Within HSE06 on r²SCAN geometries, a Zn atom (bonded to 4 O at 1.92 to 2.00 Å) (the higher in coupling of 2 such) in In-Ga-Zn oxide (amorphous, 1:3:6 metal atomic ratio) (no defects, quench #6) (remark: such values missed their lab check; a learned potential made the glass) is found to have an electric quadrupole interaction constant C_Q(⁶⁷Zn) of -14.1 MHz.